MnCo2Ga3 [P4/mmm] | PET-OMat-S (machine-learned potential) | bulk modulus B 143 GPa
MgCdTeS [Pm], +1.8% shear strain between [001] and [010] | DFT (r2SCAN) | total energy per atom referenced to zero strain 0.354 meV atom⁻¹ | τ_shear 0.215 GPa
Ti-Rh-Pt-Ga compound Ti2RhPtGa2 [P-6m2], +2.4% biaxial strain in the (0001) plane | DFT (r2SCAN) (remark: without LO-TO splitting) | top zone-centre optical mode 305 cm-1
lead cadmium tin selenide (PbCdSn2Se4) [P2/m], +1.5% uniaxial strain along [100], other dimensions held | hybrid DFT (HSE06) | total energy per atom referenced to zero strain 1.411 meV atom⁻¹ | stress along the uniaxial loading direction (positive for tension) 1.192 GPa
InGa2SbN4 [R3m] | SevenNet-l3i5 (machine-learned potential) | lowest zone-center optical phonon frequency (negative if imaginary) 30.59 cm-1
H4NF-III, +3% shear strain between [110] and [001] | DFT (r2SCAN) | total energy per atom referenced to zero strain 0.353 meV atom⁻¹ | τ_shear 0.653 GPa
dimagnesium silicide [Fm-3m] | DFT (LDA) | calculated band-gap energy 0.2 eV [measured: band gap = 0.77 eV (antifluorite, 0 K, indirect)]
Cu7Ag [Fm-3m] | DFT (r2SCAN) | crystal density 9.375 g/cm³ | average nearest-neighbor distance 2.587 angstrom | lattice constant a 7.316 angstrom | mean Cu-site bond distance (CN = 12) 2.587 angstrom